At the r2SCAN level, an O atom (bonded to 1 Ga and 3 Zn; to 1 Ga and 2 Zn without the defect; 2.46 Å from the defect) at interstitial H (charge -1; as H on metal; nearest metals Zn at 1.7 Å, Zn at 1.7 Å, Zn at 2.4 Å, Zn at 2.5 Å and Zn at 3.0 Å) in amorphous InGaZnO4 (cooled at 270 K/ps) (remark: not checked against measurements; a learned potential made the glass; usually not the lowest form at this charge; without the cell's charged background, about 0.2 eV higher per unit of positive charge; with the core hole its sign may differ) shows an initial-state oxygen 1s core-electron binding energy minus its mean value in the film without defects of -0.42 eV and an O 1s binding energy shift in the initial-state approximation, relative to the same atom without the defect of -0.18 eV.

At the r2SCAN+rVV10 level, a freestanding (010)-oriented ZrO2 thin film 8 cation layers thick, cut from the ferroelectric orthorhombic Pca2_1 phase (polar c axis, coverage of 2 H2O per 27 Å² on each face) (remark: not checked against measurements; sensitive to the arrangement of H; the k-mesh can miss a band edge) shows an EA (bulk band edge, mean of both faces) of 2.80 eV.

At the HSE06 on r2SCAN geometries level, an interstitial Li atom in densified a-SiO2 (in charge state +1, mean value across supercells) (remark: not checked against measurements; the glass is a bond-switching model) shows a ΔE‡ for 10 Å migration from the lowest-energy site of 0.77 eV.

According to BEEF-vdW + harmonic transition-state theory on rescaled rev-vdW-DF2 geometries and vibrations, inward diffusion of H at the Si-terminated CoSi2(111) surface (the most weakly bound atom of an adsorbed layer of 10.1 H atoms/nm² (5 per cell), with the others left on the surface, from its most stable site up to 2.58 Å deep to that 2.58 to 5.16 Å deep, no tunneling) (remark: not checked against measurements; the thin clean slab is slightly more stable with its upper planes slid) has a base-10 logarithm of the rate constant in s⁻¹ at 200 °C of 11.0, a base-10 logarithm of the rate constant in s⁻¹ at 300 °C of 11.4 and a base-10 logarithm of the rate constant in s⁻¹ at 400 °C of 11.6.